Calculated properties

With r2SCAN meta-GGA, we obtain for Ta5AlC2 (P-6m2, No. 187) a formation enthalpy of -0.50 eV/atom.
Calculations on W2Ru (P-3m1, No. 164) with RPA@PBEsol (remark: doubtful: it includes the strain energy of another functional's geometry) yield a formation enthalpy of 0.21 eV/atom.
Calculations on VRu2MoN4 (P-3m1, No. 164) with RPA@r²SCAN yield a formation enthalpy of 0.14 eV/atom.
With r2SCAN meta-GGA, we obtain for TiAlRu (Pmma, No. 51) a formation enthalpy of -0.51 eV/atom.
With HSE06 hybrid DFT, we obtain for UCu2Si2 (I4/mmm, No. 139) a formation enthalpy of -0.55 eV/atom.
Calculations on Sn2GeC5 (Imm2, No. 44) with r2SCAN meta-GGA yield a formation enthalpy of 1.00 eV/atom.
With r2SCAN meta-GGA, we obtain for InGa4PSb4 (I-4, No. 82) a formation enthalpy of -0.25 eV/atom.
Calculations on HfTa3V4 (P4/mmm, No. 123) with r2SCAN meta-GGA yield a formation enthalpy of 0.08 eV/atom.
With PET-OMat-S (machine-learned potential), we obtain for Fe4RhGa5 (P4/mmm, No. 123) a formation enthalpy of -0.16 eV/atom.
Calculations on CuGe2O5 (P-1) with DFT (PBEsol) yield a formation enthalpy of -1.42 eV/atom.
Calculations on In3GaAl3As7 (R3m, No. 160) with PET-OMAD-S+D3(BJ) (machine-learned potential) yield a formation enthalpy of -0.22 eV/atom.
Calculations on Sc6Zn5Si (Cmmm, No. 65) with N12 yield a formation enthalpy of -0.42 eV/atom.